crystal; symmetry; case; functional; remark; result
polar orthorhombic (Pca21) HfO2 with Eu on 12.5% of the cation sites and compensating vacancies on 3.12% of the O sites; -; stress-free, one quasi-random Hf28Eu4O62 cell, uniform polarization reversal with the polar and spacer layers swapping roles; DFT-PBEsol; not checked against measurements; "switching barrier 47.9 meV per formula unit; energy of the reversed state relative to the start, with the dopants left in place 45.0 meV per formula unit; spontaneous polarization (half the charge switched along c) 42.1 μC/cm²"
N(CH₃)₂* → CH₃NCH₂* + H* on C-precovered, Al-terminated Al₃Ti(110) (11.4 C/nm²); -; 1.4 nm² cell; rev-vdW-DF2; "not checked against measurements; the surface itself rearranges; an adsorbed state may be short-lived; may include a further rebuilding of the surface"; reaction energy (each species adsorbed separately) 0.45 eV
single Ge vacancy in the near-interface region of Al₂O₃ on (001)-oriented Ge; -; 7.6 Å into the Ge from interface 1, the upper (001) face of Ge against Al2O3, at a site bonded to 4 Ge; DFT-r2SCAN; "one site in one model; not converged with the cell's size; the same calculation in HSE06 missed its lab check"; "effective correlation energy U (charge 0) 0.37 eV; effective correlation energy U (charge -1) 0.14 eV"
substitutional C on an O site near the amorphous Al₂O₃/amorphous In₃GaZn₂O₈ interface; -; 5.3 Å into the amorphous In3GaZn2O8 from interface 1; DFT-HSE06; "one site in one model; a metastable level; the glass itself may hold the carrier; includes a wider rearrangement of the stack; this method missed its lab check"; transition level above valence band of amorphous In3GaZn2O8 (+5/+4) 0.28 eV
initially bare W(110), after adsorbing 3.5 Br per nm²; -; reaction Br(g) → Br(surface), 0.85 nm² cell; r2SCAN+rVV10; this method missed its lab check; mean reaction energy (from zero up to this coverage) -4.06 eV
the reaction CH2CHCHC* → CHCHCHC* + H* on Si/Ti-terminated C54-TiSi2(131) (axes a < b < c); -; -; r2SCAN+rVV10//rev-vdW-DF2; "the same calculation in rev-vdW-DF2 missed its lab check; the barrier may be far too high, as the path may not begin at the reactant's lowest pose"; activation barrier from the adsorbed reactant 1.11 eV
elementary step CH₂CH(O)CCH* + O* → CHCCH(CH)O* + OH* on Rh(100); -; -; r2SCAN+rVV10//rev-vdW-DF2; the same calculation in rev-vdW-DF2 missed its lab check; activation barrier from the separately adsorbed reactants 1.15 eV
2-atom Pt cluster on β-Si₃N₄(101̄0) with 4.5 NH₂ and 4.5 NH per nm²; -; lowest form found, unreacted with the surface; rev-vdW-DF2; "the same calculation in r2SCAN+rVV10 missed its lab check; an atom lies within the surface; may include a change of the surface itself; a lower flat form between the capping groups may have been missed"; "binding energy per atom against isolated adatoms (positive if bound) 0.55 eV; energy to detach one atom as an isolated adatom 1.10 eV"
regular Si atom (as a self-trapping site) near the interface of HfO2/SiO2 on Si(110); -; 1.6 Å into the amorphous SiO2 from interface 3, the second interface of SiO2 with HfO2, at a site bonded to 4 O; TASK; "one site in one model; shallow levels aren't counted"; stable charge across the gap of Si 0.00 e
gas-phase oxygen atom transfer reaction RuCl₄ + N₂O → RuOCl₄ + N₂; -; -; r2SCAN-D4//ωB97X-D3(BJ); "the same calculation in ωB97M-V missed its lab check on transition metals' reaction enthalpies; a ground state's spin is unsure"; reaction enthalpy at 298 K -141.1 kJ/mol
α-Al₂O₃; R3̄c; Ca-on-Al substitution neighboring a Cl-on-O substitution (CaAl–ClO), in its lowest form at each charge; DFT-HSE06; not checked against measurements; "lowest principal value of the elastic dipole (positive if it expands the crystal) (charge 0) 24.7 eV; middle principal value of the elastic dipole (positive if it expands the crystal) (charge 0) 39.5 eV; highest principal value of the elastic dipole (positive if it expands the crystal) (charge 0) 44.1 eV"
amorphous In-Ga-Zn oxide (In:Ga:Zn = 2:1:3); -; "O atom (bonded to 3 In and 1 Ga; 3.67 Å from the defect) at interstitial H (charge +1; as a hydroxyl; nearest metals In at 2.5 Å, In at 2.6 Å, Ga at 2.6 Å, Zn at 2.7 Å and In at 2.7 Å)"; DFT-r2SCAN; "not checked against measurements; a learned potential made the glass; without the cell's charged background, about 0.2 eV higher per unit of positive charge; with the core hole its sign may differ"; "initial-state O 1s binding-energy shift (relative to its element's mean in the defect-free film) 0.41 eV; initial-state O 1s binding-energy shift (relative to the same atom without the defect) 0.10 eV"